Simulation summary

francium lutetium selenide FrLuSe₂ [#166], -0.8% (101̄0) biaxial strain; SCAN+rVV10; mean atomic volume 31.0 Å^3/atom
hafnium silicide Hf₂Si [#140], -1.2% (001) biaxial strain; BEEF-vdW; mean atomic volume 18.3 Å^3/atom
Be2SnGeAs4 [I-4], +2% biaxial strain in the (001) plane; PET-OMat-S (machine-learned potential); mean atomic volume 22.1 Å^3/atom
SnGe₅Pb₂ [#35]; rVV10; mean atomic volume 31.2 Å^3/atom
intermetallic Y₃RuZn₂ [#123]; BEEF-vdW; mean atomic volume 22.0 Å^3/atom
cubic Ni₄N, +2.4% (001) biaxial strain; MS-B86bl; mean atomic volume 10.5 Å^3/atom
calcium gallium nitride Ca₃GaN₃ [#123]; rev-vdW-DF2; mean atomic volume 16.3 Å^3/atom
TiZrS₃Se [#8]; optPBE-vdW; mean atomic volume 22.6 Å^3/atom
Ca4PCl5 [C2/m], -2% uniaxial strain along [100]; WC; mean atomic volume 26.7 Å^3/atom
intermetallic MoCuZn [#99]; PBEsol; mean atomic volume 13.4 Å^3/atom
intermetallic Ti₂NbNi [#65]; r2SCAN; mean atomic volume 15.4 Å^3/atom
Al₂PSb [#160], 3 GPa; MS-B86bl; mean atomic volume 24.1 Å^3/atom
HfSTe [#12]; LDA; mean atomic volume 25.7 Å^3/atom
In5AlN6 [P3m1]; r2SCAN; mean atomic volume 14.7 Å^3/atom
intermetallic HgZnSn₂Bi₄ [#82]; r2SCAN; mean atomic volume 36.6 Å^3/atom
Ga2Al3Bi5 [I-4m2]; r2SCAN; mean atomic volume 32.2 Å^3/atom